DFT results

formula; case; functional; remark; result
BF3 adsorbed on hydroxylated β-Ga2O3(010), with 5.8 terminal OH and 5.8 bridging OH per nm²; coverage 0.73 per nm², intact; r²SCAN+rVV10; a bond of the surface opens; "shortest interfacial B-O bond, adsorbate B to substrate O 1.45 Å; shortest hydrogen bond donated by surface O-H groups, H···F distance 1.53 Å; largest change in boron-fluorine bond length on adsorption 0.124 Å"
BF₃ adsorbed on Si₀.₅Ge₀.₅(100) with OH on the Si and H on the Ge of each dimer, on alternate sides of the row; associative (non-dissociative) adsorption at 0.82 nm⁻²; r²SCAN+rVV10; one random arrangement of the alloy; "shortest interfacial B-O bond, adsorbate B to substrate O 1.61 Å; largest change in boron-fluorine bond length on adsorption 0.071 Å"